GaHf$_3$N$_2$ [#71] by PET-OMAD-S (machine-learned potential) => E$_f$ -1.13 eV per atom
Au$_2$CdZn [#123] by HSE06 hybrid DFT => E$_f$ -0.20 eV per atom
SbTi$_3$ [#221] by PET-OMat-S (machine-learned potential) => E$_f$ -0.35 eV per atom
Ba$_3$CaF$_6$Sr$_2$ [#12] by r2SCAN meta-GGA => E$_f$ -3.11 eV per atom
AlCuSeTe [#9] by HSE06 hybrid DFT => E$_f$ -0.65 eV per atom
FeHgPt$_2$ [#123] by PET-OMat-S (machine-learned potential) => E$_f$ -0.10 eV per atom
C$_2$Hf$_3$N$_2$Zr [#65] by PET-OMat-S (machine-learned potential) => E$_f$ -1.46 eV per atom
C$_4$NbTi$_3$ [#65] by SCAN+rVV10 => E$_f$ -0.97 eV per atom
Ag$_2$BrCl$_2$I [#1] by rVV10 => E$_f$ -0.52 eV per atom
AuNi$_2$Y$_3$ [#123] by r2SCAN meta-GGA => E$_f$ -0.53 eV per atom
Ge$_2$HfMoNb$_2$ [#107] by PET-MAD-S 1.6 (machine-learned potential) => E$_f$ -0.37 eV per atom
ScAl2Si [Cmcm] by HSE06 hybrid DFT => E$_f$ -0.38 eV per atom
AlN$_3$ScY [#12] by SCAN+rVV10 (remark: doubtful: it includes the strain energy of another functional's geometry) => E$_f$ -1.78 eV per atom
BeCd2ZnTe4 [R3m] by PET-MAD-S 1.6 (machine-learned potential) => E$_f$ -0.50 eV per atom
B$_3$Re [#166] by RPA@r²SCAN => E$_f$ -0.07 eV per atom
HfYZr$_2$ [#123] by PET-OMat-S (machine-learned potential) => E$_f$ 0.15 eV per atom
GaMgPt$_2$ [#123] by DFT (PBEsol) => E$_f$ -0.77 eV per atom
RhTi$_3$ [#63] by PET-OMAD-S (machine-learned potential) => E$_f$ -0.46 eV per atom
ClF$_2$Rb [#166] by DFT (PBEsol) => E$_f$ -1.73 eV per atom
ZrAgGa2 [P4/mmm] by r²SCAN+SOC => E$_f$ -0.42 eV per atom
LaTi$_3$ [#187] by rev-vdW-DF2 (remark: doubtful: it includes the strain energy of another functional's geometry) => E$_f$ 0.30 eV per atom
AgAl$_3$Ba$_2$ [#166] by N12 => E$_f$ -0.19 eV per atom
OPt$_2$S$_5$Si$_2$ [#8] by DFT (PBEsol) (remark: doubtful: it includes the strain energy of another functional's geometry) => E$_f$ -0.74 eV per atom
BaSr2TiSn2O9 [P3m1] by SevenNet-l3i5 (machine-learned potential) => E$_f$ -2.50 eV per atom